Task: estimate the r²SCAN on HSE06 geometries result for a defect pair of the O vacancy and a Lu substitutional on Hf in monoclinic hafnium oxide (charge 0, spin 1/2, on the O site with 3 Hf at a mean 2.08 Å, about C1 symmetry, nucleus: Hf with 6 O at 2.04 to 2.23 Å, 3.44 Å from the atom with the most spin).
Answer: net spin on the atom (in its Voronoi cell) 0.205 electrons

Task: estimate the r²SCAN+rVV10 result for the etch step (*Si)2(*SiI)SiI + H2O(g) + H2O(g) → (*Si)2(*SiI)Si(OH) + HI(g) + H2O(g) (H2O replacing I, with a second H2O as the proton's relay) on Si(100)-(2×1), with one I on each dimer atom (1.18 nm² cell) (remark: includes the strain of a crowded layer; so low a frequency is only rough).
Answer: lower bound on the transition state's imaginary frequency 50 cm-1

Task: estimate the r²SCAN+rVV10 result for a C atom (in a molecule with no bond to the surface; bonded to H, 2 C and Ru; one of 8 alike) of intact adsorbed Ru(EtCp)2 on hydroxyl-terminated α-Al₂O₃(0001) at a bridging OH coverage of 15.3 nm⁻² (at a coverage of 0.73/nm²).
Answer: bond length C-H 1.08 Å, bond length C-C 1.43 Å, bond length C-Ru 2.19 Å and height above the adsorbate-free surface's top heavy atom 3.1 Å

Q: What does LAK on r²SCAN geometries give for a Ga atom (bonded to 4 O; to 5 O without the defect; 2.33 Å from the defect) at interstitial H (charge -1; as a hydroxyl; nearest metals Ga at 2.3 Å, Ga at 2.5 Å, Ga at 2.5 Å, Ga at 2.9 Å and In at 3.3 Å) in amorphous In-Ga-Zn oxide (In:Ga:Zn = 1:4:1) (remark: such values missed their lab check; a learned potential made the glass; metals trap two of the electrons, and in HSE06 such forms are almost never as stable as charge +1; includes a lasting rearrangement of the glass)?
A: The quadrupole coupling C_Q of ⁷¹Ga is -11.2 MHz.

Q: What does r2SCAN give for gallium at the coincidence-lattice interface between the (001) faces of Mo and TiN (0.79 nm² of interface per solute atom, surface cell ratio 8:9, relative rotation 45°, residual TiN strain -0.7% / -0.7%) (remark: this method missed its lab check; an idealized interface, with no sites tried inside the TiN)?
A: The Rice-Wang change in the work of separation per solute atom (negative if embrittling) (solute on the TiN fracture surface) is 2.55 eV and the change in the work of separation per area (solute on the TiN fracture surface) is 0.51 J/m².

Task: estimate the RPBE//rev-vdW-DF2 result for the dissociation of adsorbed CH₃OH into adsorbed CH₃O and H on Cl-precovered Rh(211) (5.6 Cl atoms per nm²) (lateral cell area: 1.07 nm²).
Answer: activation barrier from the adsorbed reactant 1.11 eV, reverse activation barrier from the separately adsorbed products 0.71 eV and energy of the transition state less that on the clean surface, both relative to the gas 0.64 eV

Task: estimate the r2SCAN result for one impact of a neutral 5 eV O atom on reconstructed F-terminated a-SiO₂ surface (at normal incidence, lateral offsets 0.56 Å from F (1.4 Å down from the top) and 0.92 Å from Si (2.3 Å down from the top), surface at 0 K, at F_max on the projectile) (remark: not checked against measurements; one trajectory, not a mean; a learned potential made the glass).
Answer: potential energy (relative to the slab at rest and the projectile far away) 3.63 eV

Task: estimate the RPBE//r²SCAN+rVV10 result for the removal of one surface atom as Mo(g) on S-covered Mo(211) at a coverage of 1.0 S atoms/nm², starting from the clean surface (A = 0.97 nm² per surface cell) (remark: not checked against measurements; an upper bound; its electronic state is in doubt; r2SCAN+rVV10's magnetism here may be an artefact).
Answer: removal energy (at the easiest site found, with any ligands taken from the surface) 6.34 eV

Task: estimate the PBEsol result for Re_2 cluster on the bare TiSi₂(001) surface of the C54 phase (most stable cluster geometry obtained, surface reaction not included) (remark: the same calculation in r2SCAN+rVV10 missed its lab check; rests on an intact structure that is metastable against reacting with the surface; the thin slab distorts; the surface is metastable, as it has a lower form).
Answer: energy per atom relative to the bulk metal 1.95 eV and binding energy per atom against free atoms (positive if bound) 6.84 eV

Q: What does r²SCAN ΔSCF on HSE06 geometries give for a Si atom (bonded to 3 Si at 2.40 to 2.46 Å; 0.0 Å from the defect's centre; 0.2 Å into the Si from the Si/SiO2 interface at the channel's upper face) at a Si dangling bond (backed by three Si) (charge -1; 0.2 Å into the Si from the Si/SiO2 interface at the channel's upper face) in a stack of Al₂O₃-on-SiO₂ dielectric stack on the (001) surface of silicon (remark: atoms' shifts narrowly missed their lab check; one small model of the interface; the frozen core made Si's shifts 12% too large in test molecules)?
A: The core-level Si 2p binding-energy shift (relative to the same atom without the defect) is -1.52 eV.

Q: What does RPBE on r²SCAN geometries give for Ge diffusion via vacancies in hexagonal vanadium nitride (VN) in P-6m2, no. 187 (on the V sublattice, in a pair with one V vacancy) (remark: not checked against measurements; a structure wasn't relaxed in its final electronic state; activation energies built on it missed their lab check)?
A: The migration barrier (within the (001) plane) is 2.59 eV, the upper bound on the migration barrier (in all three dimensions) is 2.82 eV and the top of the highest hop in which the guest moves (above the lowest guest-vacancy pair) is 0.46 eV.

Task: estimate the PBEsol result for the band of the C-C stretch of CH bonded to two C and Ru (the lower in wavenumber of 2 such; 2 modes per cell) at the reacting site after the step RuCp2 → C10H9Ru* + H* (RuCp2 dissociates at a C-H bond of a ring) on (2×2)-O/Ir(111), 0.25 ML in fcc hollow sites (A_cell = 1.0 nm²) (remark: not checked against measurements; the product may have lower forms).
Answer: infrared intensity (per cell, field normal to the surface) 0.6 km/mol

Q: What does PBEsol on rescaled r²SCAN geometries give for a freestanding 0.71-nm-thick (111)-oriented thin film of cubic silver (Ag) in Fm-3m, no. 225 (slab of 3 atomic layers, ordered F adlayer (6.9 atoms/nm²) on the top surface)?
A: The density of states at the Fermi level (per atom of the conductor) is 0.261 states/(eV atom).

Q: What does r²SCAN on r²SCAN+rVV10 geometries give for wurtzite AlN with Gd replacing Al at the 180° domain wall on (10-10) (IDB* zigzag wall, q = 0, 185 Å² of wall per defect, wall kept planar as it moves) (remark: not checked against measurements)?
A: The barrier for the wall to step through the defect (easier direction) is 5.979 eV, the barrier for the wall to step through the defect (harder direction) is 6.116 eV, the highest overall climb for the wall to pass the defect (easier direction) is 6.091 eV, the highest overall climb for the wall to pass the defect (harder direction) is 6.135 eV and the barrier for the same area of wall without the defect is 6.017 eV.

Task: estimate the r2SCAN result for an In atom (bonded to 6 O at 2.11 to 2.41 Å) in amorphous oxide of In and Ga in the atomic ratio 1:2 (sample 7, generated by quenching, no defect introduced) (remark: such values missed their lab check, which had only other elements; a learned potential made the glass; the sign means little, as η is near 1).
Answer: quadrupole coupling C_Q of ¹¹⁵In -139 MHz and field-gradient asymmetry η 0.97

Q: What does DD-r²SCAN give for C on O's site next to Ca on Ga's site in β-Ga2O3 in C2/m (in its lowest form at each charge) (remark: the supercell may bias an open shell's anisotropy; not checked against measurements)?
A: The slope of the formation energy with tensile biaxial strain in the (001) plane (charge 0) is -221 meV/% and the slope of the formation energy with tensile strain under uniaxial stress along [100] (charge 0) is -17 meV/%.

Task: estimate the ωB97M-V/C-PCM//B3LYP-D4 result for the aqueous cleavage of the Si-N bond of Si(OPO(OH)2)(OH)2-NHSiH3 (a cluster model of nitride in phosphoric acid) by HF with H3PO4 (associative mechanism, 3 additional explicit waters, preformed etchant complex at 1 mol/L) (remark: this method missed its lab check; the change with temperature is unreliable; ωB97M-V's Si-N barriers are far below those from measured etch rates).
Answer: log10 of the Eyring rate per bond in s⁻¹ (80 °C, 1 mol/L of preassociated etchant) 2.8 and log10 of the Eyring rate per bond in s⁻¹ (160 °C, 1 mol/L of preassociated etchant) 4.7

Task: estimate the r2SCAN result for an N vacancy with added H near the interface of pseudomorphic Al0.25Ga0.75N on GaN(0001) (1.0 Å into the Al0.25Ga0.75N from interface 1, the Ga face, (0001), of GaN against Al0.25Ga0.75N) (remark: one site in one model; a metastable level in HSE06; the passivant doesn't stay bonded at the defect; the same calculation in HSE06 missed its lab check).
Answer: transition level above valence band of GaN (+2/+1) 1.92 eV

Q: What does r²SCAN+rVV10 give for initially clean amorphous InGaZnO₄ after adsorption of 12.0 HCl/nm² (A = 1.16 nm² per surface cell) (remark: a rebuilt layer, which a real surface needn't reach; from a provisional projection; one patch of a glass that a learned potential made)?
A: The mean ICOHP of the intact back bonds to O before the modification (surface Zn bonded to 2 Cl of the added atoms) is -2.79 eV and the mean ICOHP of the intact back bonds to O after the modification (surface Zn bonded to 2 Cl of the added atoms) is -1.60 eV.

Task: estimate the PBEsol result for O atoms dispersed at random in the lattice interstices of orthorhombic dicobalt silicide (Co₂Si) in Pnma, no. 62 (3.1 per 100 host sites, ferromagnetic initial configuration).
Answer: shortest distance from O to the nearest O 3.62 Å, shortest distance from O to the nearest Si 1.78 Å, shortest distance from O to the nearest Co 1.97 Å, shortest distance from Si to the nearest Si 2.77 Å, shortest distance from Si to the nearest Co 2.15 Å and shortest distance from Co to the nearest Co 2.37 Å

Q: What does rev-vdW-DF2 give for CH₃-precovered Ru(0001) (5.9 CH₃ per nm²) with adsorbed CH₃CHI (lateral cell area: 1.02 nm²) (remark: this method missed its lab check on clean surfaces; an adsorbed state may be short-lived)?
A: The formation energy (against CH4(g), HI(g) and H2(g)) is 1.12 eV and the change in adsorption energy from the clean surface (positive if weaker) is -0.76 eV.

Q: What does r²SCAN+rVV10//rev-vdW-DF2 give for Al* + NiCl₂* → NiCl* + AlCl* on Al-terminated Ni₂Al₃(10-11) (remark: this method puts whole depositions too far uphill)?
A: The reaction energy (each species adsorbed separately) is 0.18 eV.

Q: What does HSE06 give for a defect pair of an Al substitutional on Hf and an Al substitutional on Hf in HZO (HfZrO₄) in Pc, no. 7 (polar orthorhombic phase, Hf and Zr in alternate (001) planes, charge -1, spin 1/2, about C1 symmetry, nucleus: O with 1 Al at 1.86 Å, 1 Zr at 2.17 Å and 1 Hf at 2.26 Å, 2.86 Å from the atom with the most spin) (remark: this charge is never the stable one)?
A: The isotropic ¹⁷O hyperfine coupling a is -6.17 MHz, the axial ¹⁷O hyperfine coupling b (A∥ = a + 2b) is -5.46 MHz, the quadrupole coupling eQVzz/h of ¹⁷O is 2.53 MHz, the field-gradient asymmetry η is 0.89, the net spin on the atom (in its Voronoi cell) is 0.030 electrons and the net s spin on the atom (in its PAW sphere) is 0.001 electrons.

Task: estimate the r²SCAN ΔSCF on HSE06 geometries result for a Si atom (bonded to 3 O at 1.56 to 1.59 Å; 4.1 Å from the defect's centre; 0.6 Å into the amorphous SiO2 from the interface) at an O vacancy with added S (charge +6; 2.8 Å into the amorphous InGaZnO4 from the interface) in a stack of SiO₂ on InGaZnO₄ (both amorphous) (remark: atoms' shifts narrowly missed their lab check; one small model of the interface; includes a wider rearrangement of the stack; an unsure alignment; atoms move off their sites; the passivant doesn't stay bonded at the defect; the frozen core made Si's shifts 12% too large in test molecules).
Answer: core-level Si 2p binding-energy shift (relative to the same atom without the defect) 1.80 eV

Task: estimate the rev-vdW-DF2//r²SCAN+rVV10 result for the reaction Ga(C2H5)2* → GaC2H5* + H* + C2H4(g) (β-hydride elimination; the group's β H atom goes to a surface Ga atom that is three or more bonds from its site) at two bonded surface atoms (Ga-H and P-Ga(C2H5)2) on (110) surface of GaP, otherwise clean (lateral cell size 1.25 nm²) (remark: not checked against measurements).
Answer: activation barrier 1.18 eV, reverse barrier (from the adsorbed products) 0.48 eV and overall barrier (largest rise from any state to a later one, desorption included) 1.27 eV

Q: What does rev-vdW-DF2 on r²SCAN+rVV10 geometries give for the reaction Ge-Se + CH3OH → Ge-OCH3 + H-Se of one molecule with one Ge-Se bond in GeSe (amorphous) (at one 2.58 Å bond picked as typical, with the attacked Ge bonded to 2 Se and 1 Ge, and the leaving Se to 3 Ge at angles of 92° and 93° to the bond) (remark: barely checked against measurements; a learned potential made the glass; other bonds change too; probably about 0.2 eV too low, to judge by coupled cluster on molecules)?
A: The activation barrier (from the molecule's lowest state beside the bond) is 1.78 eV.

Task: estimate the r²SCAN+rVV10 result for the reaction WCl5 → WCl4* + Cl* (dissociative adsorption) on bare Nb(110) (1.23 nm² cell) (remark: other bonds change too).
Answer: zero-point correction to the reaction energy (from the separated reactants to the product) 0.02 eV

Q: What does PBEsol give for polar orthorhombic Hf₀.₅Zr₀.₅O₂ (Pca2₁) with C on 3.12% of anion sites, charge-compensated by vacancies on 3.12% of O sites (σ = 0, Hf₁₆Zr₁₆C₂O₆₀ SQS (one configuration), monodomain, direction 1 = longest axis, direction 3 = +P defined from the fluorite structure) (remark: not checked against measurements)?
A: The piezoelectric constant e33 is -0.77 C/m², the piezoelectric constant e31 is -0.82 C/m², the piezoelectric constant e32 is -1.06 C/m², the piezoelectric constant e15 is -0.03 C/m² and the piezoelectric constant e24 is 0.89 C/m².

Task: estimate the PBE0-D3(BJ)/SMD//B3LYP-D4 with no outer waters result for the solution equilibrium [WO₄]^2- + C₆H₅NO₂ <=> [WO₃(C₆H₄NO₂)(OH)]^2- with water as the solvent (ligand, in any protonation state: picolinate) (remark: not checked against measurements, and ωB97M-V/SMD's mean absolute error on binding constants is 9.3 log units).
Answer: log10 of the equilibrium constant at 25 °C -0.4

Task: estimate the r2SCAN result for the recoil ejection of GeH from the surface of germanium (100)-(2×1) whose dimers each carry one OH and one hydrogen, with all OH on one side of the row (GeH with 3 Ge-Ge bonds to the surface given a translational kick straight out along the normal, its Ge starting 2.12 Å under the highest atom, in a 1.28 nm² cell at 0 K).
Answer: mean length of its Ge-Ge bonds to the surface (before the kick) 2.46 Å, Ge-H bond length within the group (before the kick) 1.54 Å and total Bader charge of the group (before the kick) 0.02 e

Task: estimate the RPBE on rescaled r²SCAN geometries result for a free-standing 1.42 nm thick (001) film of Os2Al3 in I4/mmm (10 atomic layers, both faces Al-terminated and cut 1.26 Å above the next Os layer, 300 K, current along [110]) (remark: not checked against measurements).
Answer: ballistic conductance per width 9.24 G₀/nm, ballistic conductance per cross-sectional area 0.500 ×10¹⁵ S/m², ratio to the bulk's ballistic conductance per area 0.896 and ratio to the bulk's conductivity (at the same constant relaxation time) 1.10

Task: estimate the r2SCAN result for an In atom (bonded to 5 O at 2.07 to 2.50 Å) in amorphous oxide of In and Zn in the atomic ratio 2:1 (sample 7, generated by quenching, no defect introduced) (remark: such values missed their lab check, which had only other elements; a learned potential made the glass).
Answer: quadrupole coupling C_Q of ¹¹⁵In 196 MHz and field-gradient asymmetry η 0.14